First-principles data

* Ni12IrGe3 [P4/mmm]: r2SCAN magnetic moment per atom 0.3 Bohr magnetons per atom
* NiGaBO4 [Cmcm]: HSE06 calculated E_g (direct) 4.79 eV